When Ag6Ba12Ca in Im-3, no. 204 is calculated with r²SCAN, the cell volume per atom is 47 Å³ per atom. We ran r²SCAN on FeMoPt2 in I4/mmm, no. 139 and found that its cell volume per atom is 15 Å³ per atom.